DFT results

[r²SCAN] am-InGaZnO₄, O atom (bonded to 1 In, 1 Ga and 1 Zn; 3.74 Å from the defect) at an O vacancy (charge +2; the missing O was bonded to 1 In and 3 Zn; nearest metals Zn at 2.2 Å, In at 2.2 Å, Zn at 2.4 Å, Zn at 2.5 Å and Zn at 3.3 Å) (remark: such values missed their lab check; a learned potential made the glass): quadrupole coupling C_Q of ¹⁷O = 4.53 MHz, field-gradient asymmetry η = 0.51
[r2SCAN on r2SCAN+rVV10 geometries] α-cristobalite SiO₂(101) surface with 4.9 single silanol groups per nm², surface Si atom (bonded to 3 O, and to F of the adsorbate; 1.8 Å below the adsorbate-free surface's top heavy atom) beside reacted PF5 (split into F4HOP (with OH from the slab, with no bond to the surface) and F (on Si)), surface coverage 0.61 nm⁻² (remark: other products may be lower): Bader charge of Si (ground state) = 3.24 e, Bader charge of Si (with the core hole, counting its charge) = 3.54 e